First-principles data

CmS (Fm-3m)
functional: HSE06
calculated bandgap: 0.0 eV